Computed values

MgSbSe2I [C2/m], -0.8% uniaxial strain along [100] by DFT-HSE06 -> calculated electronic band gap 1.90 eV
tetragonal Pt8Mn [I4/mmm, no. 139] by HISS -> calculated electronic band gap 0.00 eV
TiIrPtNi [Pmmm] by DFT-HSE06 -> bulk elastic modulus 268 GPa
monoclinic K2HOCl [P2_1/m, no. 11], uniaxial [001] strain of +2%, laterally clamped by DFT-PBEsol -> lowest optical-branch frequency at the BZ center (negative for an imaginary mode) 56.13 1/cm, ε∞ (isotropic average) 2.410, polarization-averaged long-wavelength refractive index 1.553
tetragonal Ag4OSe [P4mm, no. 99] by DFT-PBEsol -> ΔHf 0.03 eV atom⁻¹
tetragonal ZnAg2Sc3 [P4/mmm, no. 123], fixed Sc3Ni2Zn cell by DFT-r2SCAN (remark: without LO-TO splitting) -> highest phonon wavenumber at q = 0 (without LO–TO splitting) 267 1/cm
tetragonal Bi2CdCaK2 [P-4m2, no. 115] by PET-OMat-S (machine-learned potential) -> V/N 37.6 A^3/atom
rhombohedral In4Au2Pd [R-3m, no. 166] by DFT-r2SCAN -> lowest optical-branch frequency at the BZ center (negative for an imaginary mode) 50.16 1/cm
hexagonal Ir3BaB2 [P6/mmm, no. 191] by DFT (LDA) (remark: without LO-TO splitting) -> highest phonon wavenumber at q = 0 (without LO–TO splitting) 636 1/cm
tetragonal Ag3ScSr2 [P4/mmm, no. 123] by mBEEF -> ΔHf -0.29 eV atom⁻¹
Cu2Bi2O2SSe [P4mm] by HSE06+D3(BJ) -> lowest optical-branch frequency at the BZ center (negative for an imaginary mode) 58.51 1/cm
monoclinic ordered Rb0.4Li0.6I [C2/m, no. 12] by DFT-PBEsol -> εs 8.5
cubic PdCuAs [F-43m, no. 216] by DFT-HSE06 (remark: without LO-TO splitting) -> highest phonon wavenumber at q = 0 (without LO–TO splitting) 198 1/cm
tetragonal Ga2NiRhCa [I-4m2, no. 119] by DFT-r2SCAN -> V/N 17.3 A^3/atom
Pb3CdSTe3 [R3m] by HLE17 -> calculated electronic band gap 1.09 eV
trigonal Rb3HCl2 [P-3m1, no. 164] by GAM -> c13 10.66 GPa, c33 23.34 GPa, c44 10.84 GPa, νH 0.269, longitudinal sound velocity vl (polycrystalline) 3.068 km s⁻¹, transverse wave speed cT in a polycrystalline solid 1.725 km s⁻¹